First-principles data

* Y5MgS6 in C2/m: r2SCAN C44 70.1 GPa, C55 73.5 GPa, C66 52.5 GPa, C15 -31.2 GPa, C25 30.8 GPa, C35 -1.3 GPa